DFT results

Formula & Space group & Case & Theory & Remark & Result \\
\hline
low-cristobalite SiO2(101) (single-silanol coverage: 4.9 nm⁻²) & - & band of the rock of CH3 bonded to N (the 3rd highest in wavenumber of 4 such; 2 modes per cell) at the reacting site after the step Hf-O-H* + SiH(NMe2)3 → Hf-O-SiH(NMe2)2* + HNMe2 (earlier: HfCl4 binds at O-H and loses Cl as HCl, then H2O replaces the grafted group's Cl with OH, releasing HCl (three times)), lateral cell size 1.6 nm² & PBEsol & not checked against measurements; the product may have lower forms & out-of-plane IR intensity per cell 0.2 km/mol \\
HfO2 & Pca21 & Mg on Hf's site next to Mg on Hf's site, charge -1, spin 1/2, about C1 symmetry, nucleus: O with 1 O at 1.33 Å, 1 Mg at 2.06 Å and 1 Hf at 2.30 Å, with the most spin & DD-PBE0 on HSE06 geometries & this charge is never the stable one; the electron may be partly the host's own & ¹⁷O hyperfine coupling (Axx + Ayy + Azz)/3 -40.1 MHz; anisotropic ¹⁷O hyperfine coupling constant b (A∥ = a + 2b) -86.4 MHz; net spin within the atom's Voronoi cell 0.493 electrons \\